Formula & Case & Method & Remark & Core-level Co 2p3/2 binding-energy shift (relative to the substrate's own line) [eV] & Initial-state part of the Co 2p3/2 shift (relative to the substrate's own line) [eV] & Final-state (screening) part of the Co 2p3/2 shift (relative to the substrate's own line) [eV] \\
\hline
bare Co(0001) & surface Co atom (bonded to 9 Co, and to O of the adsorbate; level with the adsorbate-free surface's top heavy atom; one of 2 alike) beside reacted MoOCl4 (split into Cl2MoO (on Co) and 2 × Cl (on Co)), coverage 1.19 per nm² & r2SCAN ΔSCF on r2SCAN+rVV10 geometries & its lab check passed, but had no case like this; other products may be lower; about the mean of a spin-split line & -0.09 & -0.05 & -0.04 \\